compound  symmetry  case  method  frequency below which heat is carried (50%) [cm-1]  frequency below which heat is carried (90%) [cm-1]
SrZnPdF$_6$  P312, #149  300 K  r2SCAN meta-GGA  44  115
Ca$_2$BiF  P2$_1$/c, #14  300 K  r2SCAN+rVV10  31  171
SmCrO3  Pnma  at 300 K  r2SCAN+U  63  223
Y3CuGeSe7  P63  at 600 K  r2SCAN meta-GGA  32  101
PbPo  Fm$\bar{3}$m, #225  300 K  r2SCAN+rVV10  33  68
SrCa$_5$O$_6$  C2/m, #12  600 K  r2SCAN meta-GGA  79  232
ScCrN$_2$  R$\bar{3}$m, #166  600 K  r2SCAN meta-GGA  157  363
In$_2$SnSe  I$\bar{4}$2d, #122  600 K  r2SCAN+rVV10  25  72
LiCrS$_2$  P$\bar{3}$m1, #164  600 K  r2SCAN meta-GGA  128  199
CsAgPSe$_3$  P2$_1$/c, #14  300 K  r2SCAN+rVV10  18  82
Li$_2$SrSnS$_4$  I$\bar{4}$2m, #121  300 K  r2SCAN meta-GGA  57  157
LiSrBi  Pnma, #62  300 K  r2SCAN+rVV10  45  75
RbNdP4O12  C2/c  at 600 K  r2SCAN meta-GGA  52  532
ScTaO$_4$  Pnc2, #30  600 K  r2SCAN meta-GGA  67  237
α-Hf$_2$O(PO$_4$)$_2$  C2/m, #12  300 K  r2SCAN meta-GGA  61  139
alpha-Ta$_5$Si$_3$  -  600 K  r2SCAN meta-GGA  87  135
LaFe$_2$SnO$_6$  P1, #1  600 K  r2SCAN+U  48  175
Ba$_2$TeS  R$\bar{3}$m, #166  600 K  r2SCAN+rVV10  43  85
orthorhombic-I ZrO$_2$  -  300 K  r2SCAN meta-GGA  96  307
SnMoO$_4$  I4$_1$md, #109  600 K  r2SCAN meta-GGA  90  209
tetragonal Tm$_2$Ge$_2$O$_7$  -  600 K  r2SCAN meta-GGA  55  104
CaMgSi  Pnma, #62  300 K  r2SCAN meta-GGA  89  201
In$_2$S$_3$  P6$_1$, #169  600 K  r2SCAN+rVV10  25  54
Sr$_3$P$_4$O$_{13}$  P$\bar{1}$, #2  300 K  r2SCAN meta-GGA  54  239
Sc$_7$BCl$_{12}$  R3, #146  300 K  r2SCAN meta-GGA  45  99
BaMgTe$_2$O$_7$  Ama2, #40  300 K  r2SCAN meta-GGA  58  240
L21 Co$_2$FeGe  -  300 K  r2SCAN meta-GGA  166  237
alpha-AgSbS$_2$  C2/c, #15  300 K  r2SCAN meta-GGA  21  88
Y$_2$ZnTiO$_6$  R3, #146  600 K  r2SCAN meta-GGA  62  161
Li$_2$MgSi  P$\bar{4}$3m, #215  300 K  r2SCAN meta-GGA  84  213
B2 MnNi  -  300 K  r2SCAN meta-GGA  154  226
(H$_3$O)$_2$KAlF$_6$  Pa$\bar{3}$, #205  300 K  r2SCAN meta-GGA  42  183